DFT results

When a neutral Sb-site vacancy in trigonal ordered AlAs₀.₅Sb₀.₅ (P3m1, no. 156) (36-atom simulation cell, with respect to the elemental phases) is calculated with PBE (remark: doubtful), the formation enthalpy is 2.59 eV.
We ran PBE on the (11-20) surface of SnPbSi6 (R3m) (4.1 Å film) and found that its surface energy σ is 0.64 J m-2.